Computed values

Q: What does HSE06 give for Sn2Al2AgLiSe8 in Imm2, No. 44?
A: The calculated minimum direct band gap is 0.893 eV and the median of the energy distribution of optical transitions is 5.351 eV.

Q: What does HSE06+D3(BJ) give for AuCl3 in P21/c (+0.75% biaxial strain in the (001) plane)?
A: The calculated minimum direct band gap is 2.526 eV and the median of the energy distribution of optical transitions is 6.033 eV.

Task: estimate the HSE06+D3 result for C4H12Si in Pnma (at 4 GPa).
Answer: calculated minimum direct band gap 7.944 eV

Q: What does HISS give for Mg4S2I3Br in Cm, No. 8?
A: The calculated minimum direct band gap is 3.823 eV and the hole eff. mass (directional harmonic avg.) is 0.523 m0.